First-principles data

When CCaN₂ [R-3m] is calculated with an independent-particle absorption spectrum (r²SCAN+rVV10, shifted to HSE06's gap), the birefringence at 589 nm is 0.603, the refractive index at 589 nm is 1.87 and the calculated height of the onset of absorption above the band gap is 0.84 eV.